DFT results

Calculations on Al on Zr's site next to F on O's site in monoclinic ZrO2 (P21/c) (charge +1, spin 1/2, on the O site with 3 Zr at a mean 2.09 Å, about C1 symmetry, nucleus: F with 2 Zr at 2.22 to 2.23 Å and 1 Al at 2.38 Å, part of the defect, 2.64 Å from the atom with the most spin) with PBEsol on HSE06 geometries (remark: a lower, rearranged state exists; in a test radical the isotropic part was over 25% off the all-electron value) yield an isotropic ¹⁹F hyperfine coupling a of -0.84 MHz and an axial ¹⁹F hyperfine coupling b (A∥ = a + 2b) of 8.46 MHz.